Computed values

1. trigonal TaWS4 (space group P-3m1, No. 164), V_W^0, 36-atom cell, from the pure elements: r²SCAN+rVV10 (remark: doubtful: it includes the strain energy of another functional's geometry) ΔE_f 5.79 eV
2. cubic AlN (space group Fm-3m, No. 225): PBE+D3(BJ) (remark: doubtful: it includes the strain energy of another functional's geometry) formation energy -1.34 eV atom⁻¹; vs measured: AlN (P63mc): formation enthalpy = -76.47 kcal/mol (single crystal, 298.15 K, direct nitridation calorimetry)
3. Sb2Se3 (space group Pnma), sheet, 2 layers: r²SCAN+D3(BJ) orientationally averaged effective hole mass (harmonic average) 0.724 mₑ
4. orthorhombic Nb2AsP(010) surface (space group Imm2, No. 44), 5.1 Å film: DFT-PBEsol DOS within ~0.2 eV of E_F 0.943 states/eV per atom
5. tetragonal Sr2ZrSnO6 (space group I4/m, No. 87), Ba_Sr, 1 in 6: DFT-PBE lattice parameter along the a axis 5.816 angstrom, c lattice constant 8.354 angstrom, avg. dopant–NN distance (8 neighbors) 2.827 angstrom, relative change in mean atomic volume 1.077 %
6. orthorhombic HfTiB2(100) surface (space group Pmn21, No. 31), 6.2 Å film: DFT-PBEsol average nearest-neighbor distance 2.045 angstrom, slab thickness between the outermost nuclei 4.894 angstrom, minimum nearest-neighbour distance 1.733 angstrom
7. trigonal TiMoS3Se (space group P3m1, No. 156): rev-vdW-DF2 DOS within ~0.4 eV of E_F 0.289 states/eV per atom
8. monoclinic Si3CGe2 (space group Cm, No. 8), B_C (site 2 of 2), 1 in 6: DFT-r2SCAN substitution energy E_sub -0.69 eV
9. tetragonal HfZrO4(110) surface (space group I41/a, No. 88), 5.4 Å film: DFT-PBE CBM depth below vacuum 2.60 eV
10. tetragonal CoSn2 (space group I4/mcm, No. 140), V_Co^0, 24-atom cell: DFT-PBEsol mean radial displacement of the defect's first coordination shell (positive outward) 0.004 angstrom, maximum host-atom displacement Δr_max 0.044 angstrom
11. trigonal Si2CGe(11-20) surface (space group P3m1, No. 156), 5.2 Å film: PBE+D3(BJ) (remark: doubtful: it includes the strain energy of another functional's geometry) E_surf 0.87 J m⁻²
12. cubic BSb(110) surface (space group F-43m, No. 216), 9.2 Å film: WC (remark: doubtful: the gap is so narrow that the bands may be crossed or inverted) calculated minimum vertical band gap 0.993 eV